First-principles data

* ilmenite-type MnNiO3 (R-3): PET-OMat-S (machine-learned potential) (remark: not the ground state) cell volume per atom 10 Å^3/atom